DFT results

Task: estimate the r2SCAN+rVV10 result for stannite CuZn2GaSe4 (I-42m).
Answer: K0 70 GPa